Calculations on an ordered alloy with Ca on 1 of 16 Cu sites in Cu (space group Fm-3m) (neutral Cu15Ca cell of symmetry Im-3m, in tension along [110], other stresses relaxed) with DFT (r2SCAN) yield a volumetric strain at a tensile strain of 7.5% of 1.2 % and a volumetric strain at a tensile strain of 10% of 1.2 %. Calculations on Co (cobalt) (space group P63/mmc, #194) (under a constant hydrostatic pressure of 4 GPa, in tension along [0001], other stresses relaxed, stress and strain counted from the hydrostatic state) with DFT (PBEsol) (remark: past the first instability in PBEsol) yield a volumetric strain at a tensile strain of 12.5% of 8.0 %, a volumetric strain at a tensile strain of 15% of 9.9 %, a volumetric strain at a tensile strain of 17.5% of 11.6 %, a volumetric strain at a tensile strain of 20% of 13.4 %, a volumetric strain at a tensile strain of 22.5% of 15.1 % and a volumetric strain at a tensile strain of 25% of 17.1 %. With DFT (r2SCAN), we obtain for CuBe (space group Pm-3m) (in shear on (112) along [-1-11], other stresses relaxed) (remark: the structure may change to another form before the highest stress) a volumetric strain at a shear strain of 31.5% of 1.8 % and a volumetric strain at a shear strain of 35% of 2.1 %. With DFT (r2SCAN), we obtain for InP (indium phosphide) (space group P63mc, #186) (wurtzite structure, in tension along [2-1-10], other stresses relaxed) a volumetric strain at a tensile strain of 28.1% of 0.7 %.